Be2CuInTe4 (space group I-42m)
functional: DFT-PBEsol
ΔE$_{f}$: -0.3 eV per atom

TiCs$_{2}$Cl$_{4}$IBr (space group I4mm)
functional: BEEF-vdW
remark: doubtful: it includes the strain energy of another functional's geometry
ΔE$_{f}$: -1.9 eV per atom

SnCr$_{3}$ (space group Pm$\bar{3}$n)
functional: DFT-r2SCAN
ΔE$_{f}$: 0.5 eV per atom

MnSeSN$_{3}$Cl$_{2}$ (space group P$\bar{1}$)
functional: LAK
remark: doubtful: it includes the strain energy of another functional's geometry
ΔE$_{f}$: -0.1 eV per atom